r2SCAN+rVV10 run on Rb2ZnTe2 (Pmmn) finished: average volume per atom = 38.5 A^3/atom
HSE run on BiNaO₂ (C2/c, monoclinic) finished: calculated band-gap energy = 2.00 eV